Calculated properties

Task: estimate the hybrid DFT (HSE06) result for Cs2Sn2PSb (P3m1).
Answer: atomic volume 37.6 Å³/atom

Q: What does DFT (r2SCAN) give for vacancy-ordered double perovskite Cs2SnBr6?
A: The atomic volume is 36.7 Å³/atom.

Task: estimate the DFT (PBEsol) result for NaAgO2 (C2/c).
Answer: atomic volume 15.1 Å³/atom

Task: estimate the MACE-MPA-0 (machine-learned potential) result for EuLa2O4I (P4/mmm).
Answer: isotropic shear modulus μ (Hill approximation) 25.68 GPa, aggregate Young's modulus Y (VRH) 67.47 GPa, single-crystal elastic constant C11 134.9 GPa, single-crystal elastic constant C12 48.40 GPa, single-crystal elastic constant C13 26.23 GPa and single-crystal elastic constant C33 89.66 GPa

Task: estimate the HISS+SOC result for wolframite-type GaNbO4.
Answer: calculated min. direct gap 5.648 eV

Q: What does DFT (r2SCAN) give for Heusler Co2MnGa ((111)-plane biaxial strain: -2%)?
A: The atomic volume is 11.1 Å³/atom.

Q: What does PET-MAD-S 1.6 (machine-learned potential) give for La2TeSeHF (Imm2)?
A: The K0 is 70 GPa.

Task: estimate the MACE-MPA-0 (machine-learned potential) result for MgTiN2 (magnesium titanium nitride) (R-3m).
Answer: E_f -1.38 eV per atom

Q: What does DFT (r2SCAN) give for intermetallic AlZr6Sn (P-6m2)?
A: The intrinsic resistivity at 300 K is 70.7 μΩ-cm.

Q: What does PBE0 give for MgPb2S2Se (I4/mmm)?
A: The absorption edge at α = 10 μm⁻¹ is 3.199 eV, the reflectivity at 589 nm is 28.09 %, the n(589 nm) is 3.255, the imaginary refractive index (589 nm) is 0.000, the n(193 nm) is 1.566 and the imaginary refractive index (193 nm) is 1.974.

Task: estimate the DFT (r2SCAN) result for Na2PbGeTe2Se2 (Fmm2).
Answer: calculated bandgap 1.18 eV

Task: estimate the DFT (r2SCAN) result for FeMo5Ge2 (iron molybdenum germanide) (P-4m2).
Answer: net spin moment 0.32 μ_B/atom

Task: estimate the hybrid DFT (HSE06) result for Ca2PF (Pmmn).
Answer: lowest optical phonon frequency at Γ (imaginary shown as negative) 96.38 cm⁻¹

Task: estimate the hybrid DFT (HSE06) result for intermetallic MoRh2Al (P4/mmm) (remark: without LO-TO splitting).
Answer: ω_max(Γ) 359 cm⁻¹

Q: What does HSE12 give for SiGeC3 (Cm) (remark: doubtful: the cell is unstable against strain in DFT)?
A: The θD^el is 905.7 K.

Task: estimate the DFT (r2SCAN) result for ScCu4In (F-43m) (remark: without LO-TO splitting).
Answer: ω_max(Γ) 305 cm⁻¹

Task: estimate the PET-MAD-S 1.6+D3(BJ) (machine-learned potential) result for In3Al2AsSb4 (R3m).
Answer: lowest optical phonon frequency at Γ (imaginary shown as negative) 26.46 cm⁻¹

Q: What does PET-MAD-S 1.6+D3(BJ) (machine-learned potential) give for CdSiCl6 (R-3) (remark: without LO-TO splitting)?
A: The ω_max(Γ) is 376 cm⁻¹.

Task: estimate the DFT (LDA) result for HfSnS2Te2 (P3m1).
Answer: atomic volume 25.4 Å³/atom

Q: What does rVV10 give for SnPS3 (R-3) (-3% uniaxial strain along [11-20])?
A: The energy relative to the unstrained structure is 0.541 meV atom⁻¹ and the stress along the uniaxial loading direction (positive for tension) is -0.257 GPa.

Q: What does rVV10 give for InAlSe3 (indium aluminum selenide) (C2/m) (at 6 gigapascals)?
A: The atomic volume is 23.9 Å³/atom.

Task: estimate the revPBE0 result for Sn4SSeTe2 (R3m) (ε_biax = +3.6% in the (11-20) plane, all other strains zero) (remark: doubtful: the cells may differ in a second way, such as a distortion that only some of them made, so their differences needn't come from the stated change).
Answer: calculated bandgap 1.20 eV

Task: estimate the hybrid DFT (HSE06) result for LiLu2RuO6 (lithium lutetium ruthenium oxide) (P21/c) (uniaxial strain ∥ [010]: -2.4%).
Answer: lowest optical phonon frequency at Γ (imaginary shown as negative) 59.93 cm⁻¹

Q: What does HSE06+D3(BJ) give for LuGaTe3 (lutetium gallium telluride) (Cmc21) (remark: without LO-TO splitting)?
A: The ω_max(Γ) is 235 cm⁻¹.